DFT results

We ran rev-vdW-DF2 on the reaction MoCp(CO)2(NO)* → MoCp(CO)2* + NO* on Mo(111) (remark: this method missed its lab check; it probably has a faster way to split) and found that its forward activation barrier from the adsorbed reactant is 0.07 eV and its E_a,app (from the gas-phase reactant) is -5.42 eV.

We ran scalar-relativistic r2SCAN on the isolated neutral Fe–La diatomic system (lowest-lying state found, unrestricted orbitals) and found that its number of excess majority-spin electrons at a distance of 1.3 Å is 1, its number of excess majority-spin electrons at a distance of 1.4 Å is 1, its number of excess majority-spin electrons at a distance of 1.5 Å is 1, its number of excess majority-spin electrons at a distance of 1.6 Å is 1 and its number of excess majority-spin electrons at a distance of 1.8 Å is 1.

When a single F impurity on a lattice site in the uppermost plane of the stepped (10-15) surface of Ru (F moves off-site on relaxation) is calculated with rev-vdW-DF2 (remark: this method missed its lab check on pure metals), the incorporation energy of F in place of Ru (F supplied by gaseous HF minus ½ H₂, displaced atom going to crystalline Ru) is -0.32 eV and the ΔE_seg (this site minus the equivalent site at 3.9 Å depth) is -4.75 eV.

When the reaction La-O + H2O → La-OH + H-O of one molecule with one La-O bond in LaAlO₃ in the amorphous state (attack at La in 8-fold O coordination, breaking a typical 2.5 Å bond to O, which has 1 Al and 3 La nearest neighbors and bond angles of 92°, 98° and 104° with that bond) is calculated with rev-vdW-DF2 on r2SCAN+rVV10 geometries (remark: not checked against measurements; a learned potential made the glass; other bonds change too; the search is unsure in glasses with a metal), the reactant complex energy with respect to the isolated molecule and the empty glass is -0.41 eV.

We ran PBEsol on rescaled r2SCAN geometries on a freestanding [110]-oriented nanowire, 0.48 nm in diameter, of tungsten disilicide in I4/mmm (longitudinal transport at 300 K, one 6-atom W₂Si₄ unit per period) (remark: not checked against measurements; partly reconstructed from the ideal cut; run without spin, though it may be magnetic) and found that its conductance in the ballistic limit (Fermi energy shifted by -0.2 eV) is 2.28 G₀, its conductance in the ballistic limit (Fermi energy shifted by -0.1 eV) is 2.00 G₀, its conductance in the ballistic limit (Fermi energy shifted by +0.1 eV) is 1.12 G₀ and its conductance in the ballistic limit (Fermi energy shifted by +0.2 eV) is 2.71 G₀.

When bis(tert-butylimido)bis(dimethylamido)molybdenum adsorbed on a full inhibitor layer of pyridine (bound by pyridine → C5H4N* + ½ H2; 4.7 per nm²) on bare W(110) (1.48 nm² cell) is calculated with rev-vdW-DF2//r2SCAN+rVV10 (remark: not checked against measurements), the E_ads of the molecule (negative = bound) is -0.62 eV.

When the gas-phase dissociative electron attachment e⁻ + GeMe3(tBu) → GeMe2(tBu)⁻ + CH3 is calculated with PBE0-D3(BJ)//ωB97X-D3(BJ) (remark: not checked against measurements), the minimum energy thermochemically required for the reaction at 0 K is 2.12 eV.

When germanium–hydrogen bond cleavage by HF in aqueous media for germanium modeled as a GeH(GeH₃)₂–H cluster (6 additional explicit water molecules, 1 M etchant, direct pathway without adduct formation) is calculated with B3LYP-D4/C-PCM (remark: this method missed its lab check; ωB97M-V's barriers for Ge and SiGe are far above those from measured etch rates), the free energy rise between the two structures that determine the ωB97M-V barrier (25 °C) is 141.4 kJ/mol.

We ran HISS on F on O's site in amorphous In-Ga-Zn oxide (In:Ga:Zn = 3:1:2) (Fermi level at the conduction band minimum, against ½F2 and ½O2) (remark: a learned potential made the glass; not checked against measurements; some sites trap no further electrons; some of its traps are shallow in r2SCAN, and may ionise in a larger cell) and found that its site-to-site standard deviation of the formation energy in charge state -1 is 0.73 eV.

We ran r2SCAN+rVV10 on HfCl4 adsorbed on a full inhibitor layer of aniline (bound by aniline → C6H6N* + ½ H2; 4.5 per nm²), less one molecule per cell, on clean TiN (100) facet (lateral cell area: 1.78 nm²) and found that its minimum Hf(molecule)–C(inhibitor) distance is 2.66 angstrom, its z(Hf, precursor) − z(top heavy atom, undisturbed layer) is 1.0 angstrom and its adsorbate net charge from Bader analysis is -0.11 e.

We ran r2SCAN+rVV10 on an unsupported 6-cation-layer HfO₂ (-111) slab cleaved from the monoclinic P21/c phase (2×1 cell, bare, doped with 2 Al for Hf and 1 O vacancy per 87 Å² cell, dopants in the outermost cation layer) (remark: this method missed its lab check) and found that its energy change on moving Al from the slab center to the given site (negative if downhill) is -1.045 eV per Al.

When a free-standing (001) slab of polar orthorhombic (Pca21) HfO₂ with 6 cation layers (polar axis: c, cell area: 26 Å², H₂O uptake: 3 per face per cell, face labels: as-cut polarization) is calculated with r2SCAN+rVV10 (remark: this method missed its lab check; the film left that phase as it relaxed, and what it became depends on the search; rough, as the bare film leaves this phase), the ΔE_ads per H₂O vs. the bare slab (exothermic if negative) is -1.251 eV.

When the reaction AsH3(g) → AsH2* + H* (dissociative adsorption; AsH2 goes to the Si atom and H to the C atom) at the two atoms of one dimer (bare Si and bare C) on unpassivated, adsorbate-free Si(001) surface, 2×1 (2.36 nm² slab cell) is calculated with r2SCAN+rVV10 (remark: not checked against measurements), the pre-reaction adsorption energy, negative when bound is -0.73 eV and the energy change on going from the separated reactants to the product is -2.59 eV.

When B3-type GaN with cation-site occupancies of 25% Mg and 12.5% Nb (zero pressure, one Ga₃₀Mg₁₂Nb₆N₄₈ SQS) is calculated with HSE06 on r2SCAN+rVV10 geometries (remark: not checked against measurements), the valence-band-edge shift from the wurtzite phase, referenced to the anions is 0.00 eV and the conduction band edge position relative to the wurtzite conduction band edge, aligned at the anions is -0.19 eV.

When Si dangling bond back-bonded to two Si and one O near the Al₂O₃/Si(001) interface (0.6 Å into the Si from interface 2, the lower (001) face of Si against Al2O3, total charge +1, reaction: Si-H + H on an anion → bare Si + H2) is calculated with HISS + transition-state theory with a kT/h prefactor (remark: one path at one site in one model; the reactants have a lower arrangement; the same calculation in HSE06 missed its lab check), the log10 of the ZPE-corrected forward rate constant in s⁻¹ at 125 °C is 8.0 and the log10 of the ZPE-corrected forward rate constant in s⁻¹ at 400 °C is 10.2.

When a Ga atom (bonded to 4 O; 3.59 Å from the defect) at an O vacancy holding one H (charge -1; as H on metal; the missing O was bonded to 3 Ga; nearest metals Ga at 1.1 Å, Ga at 1.6 Å, Ga at 2.5 Å, Ga at 3.1 Å and Ga at 3.4 Å) in Ga₂O₃ in the amorphous state is calculated with HSE06 on r2SCAN geometries (remark: such values missed their lab check; a learned potential made the glass; metals trap two of the electrons, and in HSE06 such forms are almost never as stable as charge +1), the NQCC C_Q for Ga-71 is 17.1 MHz.

We ran harmonic transition-state theory on r2SCAN+rVV10//rev-vdW-DF2 on cyclo[CCCHCHCH]* → CCHCHCHC* on Si-terminated Mo₃Si(110) (remark: the same calculation in rev-vdW-DF2 missed its lab check on barriers) and found that its log10 of the forward rate constant in s⁻¹ at 200 °C is 1.0, its log10 of the forward rate constant in s⁻¹ at 300 °C is 3.1, its log10 of the forward rate constant in s⁻¹ at 400 °C is 4.6 and its log10(k_rev/s⁻¹) at 300 °C is 5.6.

We ran r2SCAN+rVV10//rev-vdW-DF2 on the reaction AlH2(acac)* → AlH2* + acac* on Al-terminated θ-CuAl2(001) (acac: acetylacetonate) (remark: the same calculation in rev-vdW-DF2 missed its lab check; DFT didn't follow the whole path) and found that its E_a,app (from the gas-phase reactant) is -1.42 eV.

We ran CCSD(T)//ωB97X-D3(BJ) on the gas-phase dissociative electron attachment e⁻ + SiF2(OEt) → SiF(OEt) + F⁻ (remark: not checked against measurements) and found that its minimum energy thermochemically required for the reaction at 0 K is 1.15 eV.

We ran r2SCAN with spin–orbit coupling on BaPt₂ in Fd-3m (geometry optimized at the r²SCAN level) and found that its ρλ at constant λ is 20.4 ×10⁻¹⁶ Ω m².

We ran LAK on r2SCAN geometries on a Zn atom (bonded to 4 O at 1.90 to 2.04 Å) in amorphous mixed oxide of indium, gallium and zinc in the atomic proportions 2:1:2 (undefected host, quenched structure no. 3) (remark: such values missed their lab check; a learned potential made the glass) and found that its ⁶⁷Zn quadrupole coupling constant (C_Q) is -18.0 MHz.

When anatase TiO2 with 2 Sc for Ti and 1 O vacancy in 12 formula units (lowest arrangement found, stress-free) is calculated with HSE06 on r2SCAN+rVV10 geometries (remark: the same calculation in r2SCAN+rVV10 missed its lab check; the rutile cell can't hold a distortion that may lower it; these methods wrongly put other TiO2 phases below rutile), the energy relative to rutile is -108.4 meV per formula unit.

When a Br atom (bonded to Si of the surface; accepting an H bond from N) of reacted HfBr4 (split into Br3Hf (on N) and Br (on Si)) on amorphous Si3N4 with 4.3 NH2 and 4.3 NH per nm² (coverage 0.86 per nm²) is calculated with PBEsol ΔSCF on r2SCAN+rVV10 geometries (remark: not checked against measurements; one small patch, and a learned potential made the glass; the surface is metastable, as it has a lower form; other products may be lower), the Br 3d5/2 CLS vs. Hf-bonded Br in gas-phase HfBr₄ is -2.77 eV.

When the etch step (*Ge)(*GeH)(*Si)Si(OH) + H2O(g) → (*GeH)(*Si)Si(OH)2 + *GeH (H2O breaking the Si-Ge back bond) on (100)-oriented Si₀.₅Ge₀.₅ with every surface dimer passivated as Si–OH and Ge–H, on alternate sides of the dimer row (initial coordination shell of Si: O at 1.66 Å, Si at 2.36 Å, two Ge at 2.39 and 2.47 Å, rupture of the 2.39 Å bond, supercell area 1.22 nm²) is calculated with r2SCAN+rVV10 (remark: not checked against measurements; one random arrangement of the alloy), the initial-state adsorption energy E_ad (negative for binding) is -0.70 eV, the E_rxn (product minus isolated reactants) is -0.34 eV and the energy of reaction from isolated reactants to product at the most favorable site sampled is -0.42 eV.